{"compound": "beta-silicon nitride", "system": "Ge_Si-Si_N complex, charge +2, Cs symmetry, local vibrational mode: the highest of 3, mainly a stretch of N-Si", "method": "PBEsol at r²SCAN's lattice", "remark": "may lie within the host's longitudinal optical band", "mode frequency (harmonic) [cm-1]": 1126}
{"compound": "amorphous InGaZnO₄ surface model (OH coverage = 6.9 nm⁻²)", "system": "gain peak (mostly the O-H stretch of OH bonded to two Zn) in the infrared difference spectrum (after less before, reacting groups only, field normal to the surface, 20 cm-1 line width) of the step O-H* + O-SiH2(NEt2)* → (O)2SiH2* + HNEt2 (earlier: SiH2(NEt2)2 binds at O-H and loses NEt2 as HNEt2), 1.2 nm² cell", "method": "r²SCAN+rVV10", "remark": "not checked against measurements; one small patch, and a learned potential made the glass; the product may have lower forms", "IR intensity gained per cell (single-line equivalent at equal height) [km/mol]": 31}